First-principles data

compound  space group  method  result
C13H19NO7  P2_1, no. 4  r²SCAN+rVV10  conduction-band density-of-states effective mass 9.9 m0; effective density of states at the conduction band edge at room temperature 7.8e+20 cm⁻³; ΔE to next CB 0.09 eV; valence-band hole effective mass 7.5 m0; m_h* (DOS) 7.7 m0; effective density of states for holes at room temperature 5.4e+20 cm⁻³
KOCN  Ima2, no. 46  DFT-r2SCAN  conduction-band density-of-states effective mass 0.61 m0; effective density of states at the conduction band edge at room temperature 1.2e+19 cm⁻³; ΔE to next CB 2.23 eV; valence-band hole effective mass 2.9 m0; m_h* (DOS) 4.0 m0; effective density of states for holes at room temperature 2e+20 cm⁻³
Al(OH)2I·2H2O  C2/c  r²SCAN+rVV10  conduction-band density-of-states effective mass 0.39 m0; effective density of states at the conduction band edge at room temperature 6.1e+18 cm⁻³; ΔE to next CB 1.69 eV; valence-band hole effective mass 10 m0; m_h* (DOS) 13 m0; effective density of states for holes at room temperature 1.1e+21 cm⁻³
AgLaSe2  Cc, no. 9  r²SCAN+rVV10  conduction-band density-of-states effective mass 0.43 m0; effective density of states at the conduction band edge at room temperature 7e+18 cm⁻³; ΔE to next CB 0.05 eV; valence-band hole effective mass 0.69 m0; m_h* (DOS) 0.77 m0; effective density of states for holes at room temperature 1.7e+19 cm⁻³
C26H22O10  P-1, no. 2  r²SCAN+rVV10  conduction-band density-of-states effective mass 6.5 m0; effective density of states at the conduction band edge at room temperature 4.2e+20 cm⁻³; ΔE to next CB 0.57 eV; valence-band hole effective mass 7.6 m0; m_h* (DOS) 6.8 m0; effective density of states for holes at room temperature 4.5e+20 cm⁻³
ZrPaI6  P-31m, no. 162  r²SCAN+rVV10  conduction-band density-of-states effective mass 6.0 m0; effective density of states at the conduction band edge at room temperature 3.6e+20 cm⁻³; energy separation to the next conduction band of the same spin 0.00 eV; valence-band hole effective mass 7.7 m0; m_h* (DOS) 12 m0; effective density of states for holes at room temperature 1e+21 cm⁻³
C21H15ClO2S  P-1, no. 2  r²SCAN+rVV10  conduction-band density-of-states effective mass 7.1 m0; effective density of states at the conduction band edge at room temperature 4.8e+20 cm⁻³; ΔE to next CB 0.13 eV; valence-band hole effective mass 3.2 m0; m_h* (DOS) 3.1 m0; effective density of states for holes at room temperature 1.4e+20 cm⁻³
AgNa2P2O7  C2/c, no. 15  DFT-r2SCAN  conduction-band density-of-states effective mass 18 m0; effective density of states at the conduction band edge at room temperature 2e+21 cm⁻³; energy separation to the next conduction band of the same spin 3.18 eV; valence-band hole effective mass 29 m0; m_h* (DOS) 18 m0; effective density of states for holes at room temperature 1.8e+21 cm⁻³